First-principles data

At the HISS level, Nb2CSb in P6_3/mmc (in the unit cell of Hf2CSb) (remark: without LO-TO splitting) shows a top zone-centre optical mode of 579 cm⁻¹.